{"formula": "Zn2GeTe4", "sg": "I-42m, No. 121", "case": "(101) face, 5.3 Å film", "xc": "PET-OMAD-S (machine-learned potential)", "surface energy [J/m²]": 0.25}
{"formula": "Mg2PtSn", "sg": "P4/mmm, No. 123", "case": "(110) face, 4.4 Å film", "xc": "MACE-MPA-0 (machine-learned potential)", "surface energy [J/m²]": 0.79}
{"formula": "Y2PdAs2", "sg": "P6_3mc, No. 186", "case": "(10-10) face, 3.7 Å film", "xc": "PET-OMat-S (machine-learned potential)", "surface energy [J/m²]": 1.23}
{"formula": "Rh2NiZn3", "sg": "P-3m1, No. 164", "case": "(10-10) face, 10.8 Å film", "xc": "DFT-r2SCAN", "surface energy [J/m²]": 2.11}
{"formula": "UWC2", "sg": "Pnma, No. 62", "case": "(001) face, 16.5 Å film", "xc": "PET-MAD-S 1.6 (machine-learned potential)", "surface energy [J/m²]": 2.79}
{"formula": "SrAg2GeSi", "sg": "I4mm, No. 107", "case": "(100) face, 8.7 Å film", "xc": "DFT (LDA)", "remark": "doubtful: it includes the strain energy of another functional's geometry", "surface energy [J/m²]": 1.11}
{"formula": "MgBeZnTe3", "sg": "P3m1, No. 156", "case": "(11-20) face, 6.4 Å film", "xc": "DFT-HSE06", "surface energy [J/m²]": 0.29}
{"formula": "KZn4P3", "sg": "R-3m, No. 166", "case": "(11-20) face, 10.0 Å film", "xc": "DFT (LDA)", "remark": "doubtful: it includes the strain energy of another functional's geometry", "surface energy [J/m²]": 0.63}